Computed values

compound	symmetry	case	method	result
CuAg2AsO4	P1	S dopant on an O site (S_O) (site 3 of 4), 1/16 substitution	r2SCAN	cell parameter a 5.096 Å; lattice parameter b 5.069 Å; lattice parameter c 5.415 Å; mean nearest-neighbor distance dNN of the dopant site 2.168 Å; atomic volume change ΔΩ/Ω0 3.129 %
copper germanate	-	two-dimensional (2D) nanosheet	BLYP	E_vac − E_CBM 5.78 eV